First-principles data

With r2SCAN shifted to the HSE06 gap, we obtain for triclinic Cu3Ag3P2S8 (space group P1) a n (λ = 589 nm, E nearly ⊥ ab) of 2.78, a refractive index n at 9° from [010] (λ = 589 nm) of 2.81 and a refractive index at 589 nm in a direction 7° from the a axis of 2.85. With r2SCAN+U shifted to the HSE06 gap, we obtain for LaCrO3 (space group Imma) a n (E ∥ a, λ = 589 nm) of 2.21, a real part of the refractive index for E ∥ b at 589 nm of 2.20 and a real part of the refractive index for E ∥ c at 589 nm of 2.24.